DFT results

GW (G0W0@r²SCAN) predicts that SnPtS4 (No. 74) has a theoretical electronic band gap of 1.74 eV.

HSE06+D3(BJ) predicts that InGaS2 (No. 160) has a theoretical electronic band gap of 1.94 eV.

HSE06 predicts that LiNbO3-type ZnTiO3 (R3c) (-4.5% uniaxial strain along [0001], other dimensions held) has a theoretical electronic band gap of 4.61 eV. In the lab, unstrained ZnTiO3 (R-3) shows a band gap of 3.1 eV.

rev-vdW-DF2 gives CoNiW2P4 (No. 164) a theoretical electronic band gap of 0.00 eV.